Computed values

r²SCAN+rVV10 run on vitreous Ga₂O₃, reaction Ga-O + H2O → Ga-OH + H-O of one molecule with one Ga-O bond, at one 1.79 Å bond picked for a low product, with the attacked Ga bonded to 4 O, and the leaving O to 2 Ga at an angle of 103° to the bond, with the molecule beside it, before it reacts (remark: a learned potential made the glass; other bonds change too) finished: Ga–O distance (attacked atom to leaving atom) = 1.83 Å, distance of the molecule's oxygen atom from the attacked gallium atom = 3.29 Å, distance between the O of the molecule and the transferred H = 1.08 Å, distance between the leaving O and the transferred H = 1.41 Å
r²SCAN+rVV10 run on amorphous InGaZnO4, reaction Ga-O + H2 → Ga-H + H-O of one molecule with one Ga-O bond, at one 1.84 Å bond picked for a low product, with the attacked Ga bonded to 4 O, and the leaving O to 2 Ga and 1 Zn at angles of 89° and 96° to the bond, with the molecule beside it, before it reacts (remark: a learned potential made the glass) finished: Ga–O distance (attacked atom to leaving atom) = 1.89 Å, Ga···H separation of the attacked centre and the guest molecule's attacking atom = 2.13 Å, H···H distance (attacking atom of the molecule to transferred atom) = 0.76 Å, distance between the leaving O and the transferred H = 2.19 Å